Computed values

Crystal, Space group, Method, Remark, Formation energy [eV/atom]
Sn₂CdHgSe₄, P2/m, N12, doubtful: it includes the strain energy of another functional's geometry, -0.27
CoNi₃Cu₂, P-3m1, DFT-PBEsol, -, 0.04
Mg₂CdI₆, C2/m, rMS-RPBEl, doubtful: it includes the strain energy of another functional's geometry, -0.88
Hf₂TiTe₆, C2/m, r²SCAN+D3(BJ), -, -0.92